With HSE06 (relaxed in HSE06), we obtain for a-In-Ga-Zn-O (In:Ga:Zn = 2:2:1) containing an H_i defect (remark: a learned potential made the glass; not checked against measurements; only 11 of 32 sites gave a value; in r2SCAN it would probably ionise first at some sites; a larger cell would probably lower r2SCAN's barrier at most sites) a standard deviation among sites of the lowest single-hop barrier for hydrogen hopping from a metal to a hydroxyl, charge state -1 of 0.24 eV.

Calculations on the point defect W<sub>i</sub> in c-boron nitride with HSE06 hybrid DFT (remark: a lower state may be missing; not converged with the cell's size; this method missed its lab check on levels) yield an emission FWHM at 300 K for electron capture in charge state +1 of 0.62 eV.

Calculations on the reaction TaH3(cyclo[CCHCHCHCH])(Cp)* → TaH3(Cp)* + cyclo[CCHCHCHCH]* on Si-terminated TaSi2(10-12) with rev-vdW-DF2 (remark: this method missed its lab check; the barrier may be too low, as DFT didn't follow the whole path) yield an activation barrier relative to the adsorbed reactant of 0.61 eV.

Calculations on an N atom (bonded to 2 C and Si, and to Si of the surface) of intact adsorbed SiH2(NMe2)2 on bare, unpassivated NiSi(010) (space group No. 62, Pnma setting, b shortest) (0.89 nm⁻² coverage) with r2SCAN ΔSCF on r2SCAN+rVV10 geometries (remark: not checked against measurements; the thin slab distorts; the surface is metastable, as it has a lower form) yield a core-level N 1s binding-energy shift (relative to N bonded to 2 C and Si in gaseous SiH2(NMe2)2, after adding the adsorbate-free surface's work function) of 0.69 eV, an initial-state part of the N 1s shift (relative to N bonded to 2 C and Si in gaseous SiH2(NMe2)2, after adding the adsorbate-free surface's work function) of 3.25 eV and a final-state (screening) part of the N 1s shift (relative to N bonded to 2 C and Si in gaseous SiH2(NMe2)2, after adding the adsorbate-free surface's work function) of -2.56 eV.

Calculations on CoCp2 adsorbed on Si0.5Ge0.5(100)-(2×1), with one H on each dimer atom (coverage 0.82 per nm², intact) with HSE06-D3//r2SCAN+rVV10 (remark: not checked against measurements; the gap nearly closes, so it's sensitive to the cell and method; one random arrangement of the alloy) yield an adsorption energy (negative if bound) of -0.61 eV.

Calculations on the gas-phase dissociative ionization e⁻ + NsBu2 → CH3CH2CH(CH3)NC(CH3)CH2CH3⁺ + H + 2 e⁻ (parent molecule: di-sec-butylaminyl radical) with CCSD(T)//ωB97X-D3(BJ) (remark: not checked against measurements) yield a thermodynamic threshold (T = 0 K) of 9.30 eV.

With DD-PBE0 on r2SCAN+rVV10 geometries, we obtain for rutile-phase TiO<sub>2</sub> ((111) epi layer, imposed strain = 50% of the fully clamped value on RuO<sub>2</sub>, sp. gr. C2/m) (remark: not checked against measurements; its symmetry isn't settled) a computed band gap E<sub>g</sub> of 3.03 eV.

With DFT (PBEsol), we obtain for wz-GaN:Mg,Nb with 16.7% Mg and 8.33% Nb as percentages of all cation sites (relaxed lattice parameters and positions (zero stress), one Ga<sub>36</sub>Mg<sub>8</sub>Nb<sub>4</sub>N<sub>48</sub> SQS, no configurational averaging) (remark: the same calculation in r2SCAN+rVV10 missed its lab check) an ion-clamped dielectric constant perpendicular to c of 6.15 and an ε<sub>∞</sub>,∥ of 6.35.

Calculations on CoZr<sub>6</sub>As<sub>2</sub> (P-62m) (structure optimized with r2SCAN) with r2SCAN meta-GGA yield an a-axis ρ₀λ figure of merit in the constant-mean-free-path approximation of 33.8 ×10⁻¹⁶ Ω m², a ρ₀λ product along c (constant mean free path approximation) of 7.42 ×10⁻¹⁶ Ω m² and a ρ<sub>0λ</sub> from the directionally averaged conductivity in the constant-mean-free-path approximation of 15.5 ×10⁻¹⁶ Ω m².

With HSE06 hybrid DFT, we obtain for Mn on Si's site in diamond cubic Si (Fd-3m) (charge -2, spin 5/2, about Td symmetry, nucleus: Si with 3 Si at 2.33 Å and 1 Mn at 2.43 Å, 2.43 Å from the atom with the most spin, mean of 4 alike) a net spin within the atom's Voronoi cell of 0.019 electrons, a site-projected net spin of s character (PAW sphere) of -0.010 electrons, a p-orbital spin population in the atom's PAW sphere of -0.020 electrons and an atomic d spin population ρ<sub>d</sub> (PAW sphere) of 0.009 electrons.

With HSE06 on r2SCAN+rVV10 geometries, we obtain for rutile-phase TiO<sub>2</sub> doped substitutionally with 1 Be in place of Ti and interstitially with 2 H per 8 formula units (lowest-energy configuration found, zero stress, space group P1) (remark: not checked against measurements; the rutile cell is partly reconstructed) a computed band gap E<sub>g</sub> of 3.91 eV.

Calculations on a Zn atom (bonded to 4 O at 1.84 to 2.02 Å) in amorphous phase of In-Ga-Zn-O with 1:1:4 cation stoichiometry (undefected host, quenched structure no. 3) with LAK on r2SCAN geometries (remark: such values missed their lab check; a learned potential made the glass) yield a ⁶⁷Zn C_Q of 25.8 MHz.

With r2SCAN + Boltzmann transport with a constant relaxation time, we obtain for AlYSi (Cmcm) (at the r2SCAN equilibrium geometry, lattice constants ordered a < c < b) (remark: this method missed its lab check on Hall coefficients for a constant mean free path; the mean Hall coefficient's sign depends on the scattering that is assumed; so anisotropic that a polycrystal's value can lie far from the mean) a low-field Hall coefficient R<sub>0</sub> for H ∥ a at T = 295 K of -2.52 ×10⁻¹⁰ m³/C, a low-field Hall coefficient R<sub>0</sub> for H ∥ b at T = 295 K of -3.37 ×10⁻¹⁰ m³/C, a low-field ordinary Hall coefficient R<sub>H</sub> at 295 K for B ∥ c of 3.82 ×10⁻¹⁰ m³/C and a low-field ordinary Hall constant at 295 K, averaged over field directions (positive if hole-like) of -0.690 ×10⁻¹⁰ m³/C.

With r2SCAN + SOC + Boltzmann transport with a constant relaxation time, we obtain for Ti2GaN (P63/mmc) (r2SCAN structure) (remark: the same calculation in r2SCAN missed its lab check on Hall coefficients for a constant mean free path) a low-field Hall coefficient R<sub>0</sub> for H ∥ a at T = 295 K of -5.49 ×10⁻¹⁰ m³/C, a low-field ordinary Hall coefficient R<sub>H</sub> at 295 K for B ∥ c of -3.76 ×10⁻¹⁰ m³/C and a low-field ordinary Hall constant at 295 K, averaged over field directions (positive if hole-like) of -4.91 ×10⁻¹⁰ m³/C.

With PBEsol + Kubo-Greenwood, we obtain for randomly distributed N interstitials in cobalt monosilicide (P2<sub>1</sub>3) (concentration of 12.0 per 100 host sites, no thermal vibrations, isotropic average) (remark: not checked against measurements; unreliable and perhaps mostly an artifact, as the method gives even the perfect crystal a sizable resistivity; the host has few or slow carriers, so it may be off severalfold; run without spin, though such a defect may be magnetic; not fully relaxed) a residual resistivity ρ<sub>0</sub> of 342 μΩ cm and a ratio of residual resistivity ρ<sub>0</sub> to defect content of 29 μΩ cm per % of sites.

Calculations on the ligand transfer F* + AlCl(CH3)2 → Cl* + AlF(CH3)2, which hands Cl to the added Hf atom (originally bonded to 6 F) on HfF<sub>4</sub>(100) surface with one added formula unit of HfF<sub>4</sub> (1.52 nm² supercell) with r2SCAN+rVV10 yield a new chlorine–hafnium bond length in the product of 2.31 angstrom.

Calculations on the reaction MoCp(NO)* → Mo(NO)* + (Cp)* on Mo(110) with harmonic transition-state theory on rev-vdW-DF2 (remark: this method missed its lab check on barriers; the path may rise further; only an estimate, as no saddle converged) yield a log10 of the forward rate coefficient in s⁻¹ at 200 °C of 3.1, a log10 of the forward rate coefficient in s⁻¹ at 300 °C of 4.9 and a log10 of the forward rate coefficient in s⁻¹ at 400 °C of 6.1.

With ωB97M-V without VV10//ωB97X-D3(BJ), we obtain for gaseous Sn(acac)2 (name: bis(acetylacetonato)tin) (remark: not checked against measurements) a mean static electronic polarisability of 26.2 Å^3.

With r2SCAN+rVV10, we obtain for a pseudomorphic Pd overlayer on Ag(110) (2 ML film) a work function of 5.03 eV, a shortest adlayer–Ag(substrate) interatomic distance, first adlayer of 2.87 angstrom, an average Bader charge of the first-layer atoms of -0.10 e, a magnitude of the Hirshfeld spin moment per top-layer atom of 0.00 Bohr magnetons and a d-band center of the topmost atomic layer (E<sub>F</sub> = 0) of -1.52 eV.

With CCSD(T)//PBE0-D3(BJ), we obtain for the gas-phase reaction MoCpMe(CO)3 + NH3 → MoMe(NH2)(CO)3 + CpH (remark: not checked against measurements) a ΔrH(298 K) of 220.1 kJ/mol.

Calculations on gaseous MgMe(NH2) (name: amido(methyl)magnesium) with r2SCAN-D4//ωB97X-D3(BJ) (remark: not checked against measurements; the ion is at best metastable) yield an adiabatic EA of 0.25 eV and an anion vertical detachment energy of 0.66 eV.

Calculations on an O atom (bonded to 3 In at 2.06 to 2.23 Å) in a-In-Ga-O (cation ratio In:Ga = 2:1) (undefected host, quenched structure no. 1) with r2SCAN with semicore states (remark: such values missed their lab check; a learned potential made the glass) yield a ¹⁷O quadrupole coupling constant (C_Q) of -2.97 MHz.

With RPBE//rev-vdW-DF2, we obtain for the elementary step cyclo[C(CH<sub>2</sub>CH<sub>3</sub>)CH<sub>2</sub>CH<sub>2</sub>CH<sub>2</sub>CH]* ⟶ cyclo[C(CH<sub>2</sub>CH<sub>3</sub>)CH<sub>2</sub>CH<sub>2</sub>CHCH]* + H* on the Ru/Si-terminated (110) facet of RuSi in the CsCl structure (remark: the reactant is unbound in this method, so this means little) an activation barrier relative to the adsorbed reactant of 1.10 eV.

With r2SCAN meta-GGA, we obtain for an O atom (bonded to 2 In and 1 Ga; 3.35 Å from the defect) at an O vacancy holding one H (charge -1; as H on metal; the missing O was bonded to 2 In, 1 Ga and 1 Zn; nearest metals In at 2.1 Å, Ga at 2.1 Å, Zn at 2.2 Å, In at 2.3 Å and Zn at 3.3 Å) in glassy InGaZnO<sub>4</sub> (remark: such values missed their lab check; a learned potential made the glass; it may ionize in a larger cell; metals trap two of the electrons, and in HSE06 such forms are almost never as stable as charge +1) a ¹⁷O quadrupole coupling constant (C_Q) of 3.83 MHz and an electric field gradient asymmetry parameter of 0.79.

With LAK on r2SCAN geometries, we obtain for an In atom (bonded to 6 O at 2.03 to 2.52 Å) in amorphous In-Ga-Zn oxide (In:Ga:Zn = 3:1:2) (defect-free, quenched sample 3) (remark: such values missed their lab check, which had only other elements; a learned potential made the glass) a ¹¹⁵In NQCC (C_Q) of -220 MHz.

With r2SCAN ΔSCF on HSE06 geometries, we obtain for a Si atom (bonded to 3 O at 1.61 to 1.65 Å and 1 Si at 2.45 Å; 1.2 Å from the defect's centre; 5.4 Å into the amorphous SiO2 from the interface) at an O vacancy (charge 0; 5.6 Å into the amorphous SiO2 from the interface) in a stack of Si(111)–SiO<sub>2</sub> interface (remark: atoms' shifts narrowly missed their lab check; one small model of the interface; the frozen core made Si's shifts 12% too large in test molecules) a Si 2p core-level shift relative to the same atom in the defect-free structure of -0.74 eV.

Calculations on polar orthorhombic (Pca21) ZrO2 with Al on 6.25% of the cation sites and compensating vacancies on 1.56% of the O sites ((001) film at -3% biaxial strain, one quasi-random Zr30Al2O63 cell, lowest unconstrained path found for polarization reversal in 32 formula units) with DFT (PBEsol) (remark: not checked against measurements) yield a polarization reversal barrier of 28.8 meV per formula unit.

Calculations on (2,4-dimethylpentadienyl)(ethylcyclopentadienyl)ruthenium adsorbed on a full inhibitor layer of acetic acid (bound by AcOH → C2H3O2* + ½ H2; 7.6 per nm²) on bare (0001) face of ruthenium (surface cell area 1.57 nm²) with r2SCAN+rVV10 yield a closest H···H contact between the adsorbed molecule and the inhibitor layer of 2.08 angstrom, a height of the precursor's Ru relative to the undisturbed layer's topmost non-H atom of 3.7 angstrom and a Bader charge of the adsorbate of 0.01 e.

With transition-state theory on rev-vdW-DF2//r2SCAN+rVV10, we obtain for the reaction N-H* + HfCl4 → N-HfCl3* + HCl on TiN(111) slab with NH groups filling all the positions that would continue the N sublattice (0.93 nm² supercell, gas pressure 10 Pa) (remark: this method missed its lab check on sticking probabilities) an activation energy for reaction out of the adsorbed state from the Arrhenius equation at 250 °C of 0.24 eV, a base-10 logarithm of the unimolecular rate constant from the adsorbed state in s⁻¹ at 250 °C of 10.6, a decadic logarithm of the reverse reaction rate constant, k in s⁻¹, at 250 °C of 7.0 and a log10 γ (γ = reaction probability per collision) at 250 °C of 0.0.

With DFT-LDA, we obtain for B3-type GaN with Sc at 58.3% cation-site occupancy (relaxed lattice parameters and positions (zero stress), one Sc<sub>28</sub>Ga<sub>20</sub>N<sub>48</sub> SQS, no configurational averaging) (remark: not checked against measurements) an energy above the wurtzite phase of 132.2 meV per formula unit.

Calculations on the gas-phase dissociative electron attachment e⁻ + GaMe2(Me-amd) → GaMe2⁻ + Me-amd (Me-amd: N,N'-dimethylacetamidinato) with B2GP-PLYP-D3(BJ)//ωB97X-D3(BJ) (remark: not checked against measurements) yield a thermodynamic threshold (T = 0 K) of 3.42 eV.

Calculations on the initial uptake of tricarbonyl(trimethylenemethane)ruthenium after the inhibitor acetylacetone (enol) (100 Pa; a layer with a one-molecule gap in each cell wherever it stays) on pristine TiN(100) compared to amorphous Si<sub>3</sub>N<sub>4</sub> bearing NH<sub>2</sub> (4.3 nm⁻²) and NH (4.3 nm⁻²) (at 10 Pa precursor) with transition-state theory on rev-vdW-DF2//r2SCAN+rVV10 (no better than guessing on published processes) (remark: this method missed its lab check on sticking probabilities; first steps on ideal surfaces, not a film's selectivity; one patch of a glass that a learned potential made; the limits are for a further step that takes 1 s or no time; the slab has a lower form; this approach missed its lab check on selectivity; uptake on TiN(100) may be too low) yield a lower bound on log₁₀(r_TiN(100)/r_Si<sub>3</sub>N<sub>4</sub>) at 150 °C of -24.9, a lower bound on log₁₀(r_TiN(100)/r_Si<sub>3</sub>N<sub>4</sub>) at 250 °C of -20.6, a lower bound on log₁₀(r_TiN(100)/r_Si<sub>3</sub>N<sub>4</sub>) at 350 °C of -17.6, an upper limit of log10 of the uptake rate on TiN(100) over that on Si<sub>3</sub>N<sub>4</sub> at 150 °C of -19.8, an upper limit of log10 of the uptake rate on TiN(100) over that on Si<sub>3</sub>N<sub>4</sub> at 250 °C of -15.1 and an upper limit of log10 of the uptake rate on TiN(100) over that on Si<sub>3</sub>N<sub>4</sub> at 350 °C of -13.0.